We ran r²SCAN on Fe5Pt [P4/mmm] and found that its optical reflectivity R at 450 nm is 52 %, its optical reflectivity R at 550 nm is 57 %, its optical reflectivity R at 633 nm is 61 % and its optical reflectivity R at 650 nm is 60 %.

We ran r²SCAN on Fe₆Ge₂P [No. 189] and found that its optical reflectivity R at 450 nm is 52 %, its optical reflectivity R at 550 nm is 59 %, its optical reflectivity R at 633 nm is 60 % and its optical reflectivity R at 650 nm is 60 %.

We ran r²SCAN on ZnRu₂Hf [No. 123] and found that its optical reflectivity R at 450 nm is 48 %, its optical reflectivity R at 550 nm is 43 %, its optical reflectivity R at 633 nm is 45 % and its optical reflectivity R at 650 nm is 46 %.

When Au₆SrSi [No. 166] is calculated with r²SCAN, the optical reflectivity R at 450 nm is 58 %, the optical reflectivity R at 550 nm is 63 %, the optical reflectivity R at 633 nm is 63 % and the optical reflectivity R at 650 nm is 62 %.